Calculated properties

When the Cl$_{C}$-P$_{Si}$ complex in 4H-SiC (P6$_{3}$mc, hexagonal) (4H polytype, charge -1, spin 1/2, on the hexagonal site of C and the quasi-cubic site of Si, about C1 symmetry, nucleus: C with 4 Si at 1.83 to 1.89 Å, 1.83 Å from the atom with the most spin) is calculated with r2SCAN on HSE06 geometries, the spin-up minus spin-down electron count in the atom's Voronoi cell is 0.032 electrons. When a surface O atom (bonded to 2 Zr, and to Si of the adsorbate; level with the adsorbate-free surface's top heavy atom) beside reacted SiMe3Cl (split into C3H9Si (on O) and Cl (on Zr)) on monoclinic ZrO$_{2}$ with a fluorinated (001) face carrying bridging fluorine at an areal density of 7.5 nm⁻² (adsorption density 0.93 nm⁻²) is calculated with r2SCAN+rVV10 (remark: other products may be lower), the smallest bond length d(O–Zr) is 2.13 Å, the longest O–Zr bond length is 2.15 Å and the d(O–Si_ads) is 1.72 Å. We ran r2SCAN+rVV10 on Fe_2 cluster adsorbed on Ta(110) (lowest total energy among the structures sampled, no cluster-surface reaction) (remark: this method missed its lab check) and found that its binding energy per atom relative to isolated adatoms (positive = bound) is 0.08 eV, its single-atom removal energy, referenced to an isolated adatom on the surface is 0.16 eV, its energy per atom relative to the bulk metal is 0.44 eV and its E$_{b}$/n relative to isolated gas-phase atoms (positive = bound) is 4.44 eV. When the Ge$_{Al}$-N$_{i}$ complex in AlN (charge -1, spin 1/2, about Cs symmetry, nucleus: Al with 4 N at 1.87 to 1.89 Å, 4.94 Å from the atom with the most spin, mean of 2 alike) is calculated with DD-PBE0 on HSE06 geometries (remark: this charge is never the stable one), the e²qQ/h of ²⁷Al is 2.21 MHz and the spin-up minus spin-down electron count in the atom's Voronoi cell is 0.004 electrons. When Zn-on-Si substitutional defect near the amorphous SiO$_{2}$/amorphous InGaZnO$_{4}$ heterointerface (1.1 Å into the amorphous SiO2 from interface 1, at a site bonded to 4 O, Fermi level at the VBM of amorphous InGaZnO4, against hcp Zn and Si) is calculated with HSE (remark: one site in one model; not converged with the cell's size; a hybrid's energy for a metal is a doubtful reference; not checked against measurements), the formation energy (q = +2) is 6.90 eV and the formation energy (q = +1) is 6.96 eV. We ran r2SCAN+rVV10 on the etch step *Ga + *OH + HF(g) → *Ga-F + H2O(g) (HF turning OH into H2O; once the site has reacted with 1 HF) on bare β-Ga2O3(010) (1.37 nm² cell) (remark: not checked against measurements; the surface is metastable, as it has a lower form) and found that its pre-reaction adsorption energy (negative = favorable) is -0.43 eV, its ΔE (separated reactants → separated products) is 0.40 eV and its energy of reaction from infinitely separated reactants to surface-bound products prior to desorption is -1.36 eV. We ran HISS on the point defect C$_{O}$ in ordered Hf$_{0.5}$Zr$_{0.5}$O$_{2}$ (Pc, monoclinic) (O site, CN = 2 Hf + 2 Zr, ⟨d⟩ = 2.19 Å, M = 1 μB (q = +5) and 0 μB (q = +4)) (remark: it has rearranged away from the named sites; one charge is never the lowest (negative U); an unsure charge correction; a lower structure may be missing; the host also self-traps holes; such barriers missed their lab check, and real ones can be far lower) and found that its classical barrier to hole trapping by the defect in charge state +4, from configuration-coordinate curves is 0.07 eV and its Marcus barrier for hole capture in charge state +4 is 0.06 eV. We ran LAK on r2SCAN geometries on a Ga atom (neighbours O at 1.85, 1.86, 1.86 and 1.89 Å; nearest metal Ga at 3.17 Å; 4.64 Å from the defect) at an O vacancy holding one H (charge 0; as H on metal; the missing O was bonded to 3 Ga; nearest metals Ga at 1.8 Å, Ga at 2.1 Å, Ga at 2.3 Å, Zn at 2.8 Å and Ga at 3.1 Å) in amorphous indium gallium zinc oxide with an atomic ratio of In:Ga:Zn = 1:4:1 (remark: not checked against measurements; a learned potential made the glass; the isotropic part lacks core polarization; this form is never the stable one in HSE06) and found that its isotropic component of the ⁶⁹Ga hyperfine coupling tensor is 134 MHz, its ⁶⁹Ga hyperfine tensor eigenvalue closest to zero is 130 MHz, its ⁶⁹Ga hyperfine coupling A$_{yy}$ (intermediate-magnitude principal value) is 130 MHz and its ⁶⁹Ga HFC tensor principal value of greatest magnitude is 142 MHz. When a F adatom on bare ZrN(100) is calculated with rev-vdW-DF2 (remark: not checked against measurements; the program warned about an electronic state), the E$_{b}$ of the adatom relative to the free atom (negative = bound) is -6.127 eV. When an In atom (bonded to 5 O at 2.14 to 2.33 Å and 1 In at 2.88 Å; 3.9 Å from the defect's centre; 1.3 Å into the bixbyite In2O3 from the interface) at an O vacancy with 2 N in place of 2 O beside it (charge +4; 0.9 Å into the amorphous Al2O3 from the interface) in a stack of In$_{2}$O$_{3}$(001) (bixbyite, Ia-3) with an amorphous Al$_{2}$O$_{3}$ overlayer is calculated with HSE06 ΔSCF (remark: atoms' shifts narrowly missed their lab check; one small model of the interface; includes a wider rearrangement of the stack; atoms move off their sites), the core-level In 3d binding-energy shift (relative to the mean line inside the bixbyite In2O3 without the defect) is 1.19 eV. We ran DD-r2SCAN on La on Zr's site next to Y on Zr's site in ZrSiO4 (I41/amd) (in its lowest form at each charge) (remark: the supercell may bias an open shell's anisotropy; not checked against measurements) and found that its slope of defect formation energy vs. (001) biaxial tensile strain, charge state +1, Fermi level at VBM is -473 meV/%, its dE_f/dε for uniaxial stress ∥ [100] (ε > 0 in tension, q = +1, E$_{F}$ = E$_{VBM}$, min. over orientations) is -233 meV/% and its max. dE_f/dε over orientations (uniaxial stress ∥ [100], tensile ε > 0, q = +1, E$_{F}$ = E$_{VBM}$) is -217 meV/%. When gaseous Mo(OH)4 is calculated with r2SCAN-D4//ωB97X-D3(BJ) (remark: the singlet is spin-contaminated, so the true gap may be twice this), the E$_{S}$ − E$_{T}$ is 36.8 kJ/mol. When a Zr atom (bonded to 4 Cl, and to 2 O of the surface) of intact adsorbed ZrCl4 on clean surface of Al$_{2}$O$_{3}$ in the amorphous phase (adsorption density 0.90 nm⁻²) is calculated with HSE06 ΔSCF on r2SCAN+rVV10 geometries (remark: not checked against measurements; one small patch, and a learned potential made the glass; at best metastable, as a reacted form is lower; less sure for a transition metal in a compound), the Zr 3d5/2 core-level shift with respect to Zr bound to 4 Cl atoms in gaseous ZrCl$_{4}$ is -0.89 eV. When the SiH$_{2}$Cl$_{2}$/anatase TiO$_{2}$(001) adsorption system with a bare substrate (0.78 intact molecules per nm²) is calculated with r2SCAN+rVV10 (remark: partly dissociated, with a bond stretched by over 18%; the real surface's reconstruction is left out; the surface is metastable, as it has a lower form; at best metastable, as a reacted form is lower in r2SCAN+rVV10), the closest bonding distance of adsorbate Cl to surface Ti is 2.41 Å, the closest bonding distance of adsorbate H to surface Ti is 1.93 Å, the closest bonding distance of adsorbate Si to surface O is 1.64 Å, the largest change in Si-Cl bond length on adsorption is 0.370 Å and the largest change in Si-H bond length on adsorption is 0.114 Å. When the gas-phase protolysis MoO2(CH3O)Br + CH3OH → MoO2(CH3O)2 + HBr is calculated with ωB97X-D3(BJ), the entropy of reaction at 298 K and 1 bar is -20.2 J/(mol K) and the zero-point energy difference (products minus reactants) is -11.3 kJ/mol. We ran rev-vdW-DF2 on the band of the Si-O stretch of OH bonded to Si (the higher in wavenumber of 2 such; one mode per cell) at the reacting site after the step Mg-O-H* + Hf(NMe2)4 → Mg-O-Hf(NMe2)3* + HNMe2 (earlier: MgCp2 binds at O-H and loses Cp as CpH, then H2O replaces the grafted group's Cp with OH, releasing CpH) on α-cristobalite SiO2(101) with 4.9 single silanols per nm² (1.6 nm² cell) (remark: not checked against measurements; the product may have lower forms) and found that its infrared band strength per cell for out-of-plane polarisation is 75 km/mol. We ran optB86b-vdW on monolayer H-MoTe$_{2}$ on a polar α-In$_{2}$Se$_{3}$-type Ga$_{2}$Te$_{3}$ monolayer (2×2 on √3×√3 cells, rotated by 30°, the polar layer strained to fit, as the polar layer's dipole switches from away from H-MoTe2 to toward it) (remark: not checked against measurements; rough, as the gap is nearly or fully closed; sensitive to the choice of valence shells) and found that its energy change per unit area is 1.49 meV/Å^2. When the band of the symmetric Zn-O stretch of OH bonded to two Zn (one mode per cell) at the reacting site after the step O-H* + O-AlCl2* → (O)2AlCl* + HCl (earlier: AlCl3 monomer binds at O-H and loses Cl as HCl) on amorphous InGaZnO4 with 6.9 OH per nm² (1.2 nm² cell) is calculated with r2SCAN+rVV10 (remark: not checked against measurements; one small patch, and a learned potential made the glass; other bonds also changed, which the equation doesn't show; the product may have lower forms; less sure, as it couples to atoms that were held), the infrared band strength per cell for out-of-plane polarisation is 0.2 km/mol. When an ordered alloy with Zn on 1 of 16 Ru sites in Ru (P6$_{3}$/mmc, hexagonal) (cell formula Ru$_{15}$Zn, SG P$\bar{6}$m2, charge 0, tensile axis [0001], other σ$_{ij}$ = 0) is calculated with r²SCAN (remark: not checked against measurements; run without spin, though a magnetic state lies lower at the highest stress; earlier instabilities weren't tested; the pure host has one before its peak), the tensile σ$_{ideal}$ (first true-stress peak) is 31.4 GPa, the critical engineering strain ε$_{c}$ at peak tensile stress is 12.5 % and the ideal tensile strength change (σ$_{alloy}$ − σ$_{host}$)/σ$_{host}$ is -30.9 %. We ran HSE on monoclinic (P21/c) Hf0.5Zr0.5O2 with Y on 12.5% of the cation sites and F on 6.25% of the anion sites (stress-free, one quasi-random Hf14Zr14Y4O60F4 cell) (remark: not checked against measurements) and found that its minimum pseudocubic lattice parameter is 5.196 Å, its intermediate pseudocubic lattice parameter is 5.209 Å and its length of the longest pseudocubic cell edge is 5.353 Å. When an O vacancy capturing one H in amorphous In-Ge-O (In:Ge = 5:1) (12 electron-trapping sites sampled, Fermi level at the CBM) is calculated with HSE06 (relaxed in HSE06) (remark: a learned potential made the glass; not checked against measurements), the fraction of sites where charge state +1 has the lowest formation energy is 100 %. When Si at a Hf site in the (110) twin boundary of the monoclinic HfO$_{2}$ polymorph (substituting for Hf 1.4 Å from the boundary plane, charge state 0, 1 solute per 1.15 nm²) is calculated with r²SCAN (remark: not checked against measurements), the impurity segregation energy with respect to a substitutional lattice site in bulk HfO$_{2}$ (negative if bound) is -0.50 eV. We ran r2SCAN on HSE06 geometries on Mg on Ga's site next to a vacancy of P in zinc-blende GaP (F-43m) (charge -3, spin 1/2, about Cs symmetry, nucleus: P with 4 Ga at 2.35 to 2.45 Å, 2.45 Å from the atom with the most spin, mean of 2 alike) and found that its spin-up minus spin-down electron count in the atom's Voronoi cell is 0.014 electrons. When the reaction Ni(tmeda)Cl2* → Ni(CH3N(CH2)CH2CH2N(CH3)CH3)Cl2* + H* on Ni/Si-terminated NiSi(111) precovered with 2.6 H per nm² (1.54 nm² cell, tmeda: tetramethylethylenediamine) is calculated with rev-vdW-DF2 (remark: this method missed its lab check on clean surfaces' barriers; only an estimate, as no saddle converged), the apparent activation barrier, referenced to the gas-phase reactant is 0.45 eV. We ran HISS on an interstitial H defect in the near-interface region of an amorphous Al$_{2}$O$_{3}$/monolayer WSe$_{2}$ stack (4.8 Å into the amorphous Al2O3 from interface 1, bonded to 1 O at charge +1, bonded to 2 Al at charge -1, Fermi level at the VBM of monolayer WSe2, against H2 molecules) (remark: one site in one model; not checked against measurements) and found that its formation energy (q = +1) is -0.82 eV. When the surface reaction Si$_{3}$H$_{8}$* → SiH$_{3}$SiH$_{2}$SiH$_{2}$* + H* on silicon-terminated tetragonal MoSi$_{2}$(112) precovered with 4.0 N(CH$_{3}$)$_{2}$/nm² (A = 1.24 nm²) is calculated with rev-vdW-DF2 (remark: not checked against measurements), the energy change of the surface reaction, each species adsorbed on its own is -0.45 eV. We ran r2SCAN+rVV10//rev-vdW-DF2 on solid Ti(C5H4tBu)(C5H7N2)Cl2 (C5H7N2 has SMILES Cc1cc(C)[n-]n1) (crystalline molecular solid, P$\bar{1}$ symmetry, primitive-cell Z = 2) (remark: the same calculation in rev-vdW-DF2 missed its lab check on differences between like compounds; melting and decomposition are ignored) and found that its decadic logarithm of the saturation pressure p$_{sat}$ in Pa at 25 °C is -4.8, its decadic logarithm of the saturation pressure p$_{sat}$ in Pa at 100 °C is -0.3, its decadic logarithm of the saturation pressure p$_{sat}$ in Pa at 150 °C is 1.9, its decadic logarithm of the saturation pressure p$_{sat}$ in Pa at 200 °C is 3.5 and its sublimation temperature at 1 Torr vapor pressure is 431 K. We ran r2SCAN with HSE06 band edges on the point defect F$_{i}$ in rhombohedral AlLaO$_{3}$ (R$\bar{3}$c, rhombohedral) (remark: r2SCAN misplaces the host's 4f levels; a lower state may be missing; the host's gap may be too narrow; the carriers probably lie mostly on the host's atoms) and found that its ε(+/−) − E$_{v}$ is 2.46 eV and its E$_{c}$ − ε(+/−) is 2.86 eV. When the Mn$_{Ga}$-Sc$_{Ga}$ complex in GaN (charge +1, spin 3/2, about Cs symmetry, nucleus: Ga with 4 N at 1.93 to 2.01 Å, 3.2 Å from the atom with the most spin, mean of 2 alike) is calculated with PBEsol on HSE06 geometries, the ⁶⁹Ga nuclear quadrupole coupling eQV_zz/h is 18.7 MHz and the spin-up minus spin-down electron count in the atom's Voronoi cell is 0.009 electrons. We ran DD-PBE0 on HSE06 geometries on the H$_{i}$-H$_{i}$ complex in hexagonal GeO$_{2}$ (charge +1, spin 1/2, about C1 symmetry, nucleus: Ge with 4 O at 1.74 to 2.19 Å, with the most spin) (remark: this charge is never the stable one; the isotropic part lacks core polarization) and found that its a$_{iso}$(⁷³Ge) is -929 MHz and its anisotropic ⁷³Ge hyperfine coupling constant b (A∥ = a + 2b) is -15.3 MHz. When AlI$_{2}$/Ni$_{2}$Al$_{3}$(10$\bar{1}$1) (Al-terminated) is calculated with rev-vdW-DF2 (remark: some starts fell apart, so it may be short-lived), the shortest adsorbate-surface Al-Al bond length is 2.62 Å, the shortest interfacial I–Al bond, adsorbate I to surface Al is 2.78 Å and the max. Al-I bond length (adsorbate) is 2.79 Å. When the reaction Ir(EtCp)(cod)* → Ir(EtCp)* + cod* on Ir(111) precovered with 1.2 (EtCp) per nm² (1.61 nm² cell, cod: 1,5-cyclooctadiene) is calculated with rev-vdW-DF2 (remark: a lower path, on which other bonds change too, may exist; DFT didn't follow the whole path), the Ir–C distance in the transition state, breaking bond is 2.06 Å, the imaginary frequency of the transition state (magnitude, rigid slab) is 140 cm⁻¹, the net Bader charge of the adsorbate at the transition state is 0.22 e and the zero-point energy correction to the forward activation energy is -0.13 eV.